Calculated properties

r2SCAN run on AlZnFe14 (space group P4/mmm, No. 123) finished: average Bader volume per Fe atom = 12.2 Å3, average Bader volume per Zn atom = 12.1 Å3, average Bader volume per Al atom = 7.9 Å3